Within PET-MAD-S 1.6 (machine-learned potential), Cs₂GeI₆Pb (No. 83) (remark: doubtful: the cell and its end members may not have kept one structure) is found to have an energy of mixing from CsPbI3 and CsGeI3 in the P4/mbm structure of 11.86 meV/atom.